First-principles data

| formula | case | functional | length of the shortest adsorbate-to-surface Hf-Ni bond [Å] |
|---|---|---|---|
| Hf(NMe2)4* on bare Ni(100) | 1.04 intact molecules per nm² | rev-vdW-DF2 | 2.58 |